Calculated properties

At the r²SCAN level, tetragonal BaSrZr₂O₆ (I-42m) shows a volume of 14 Å³/atom.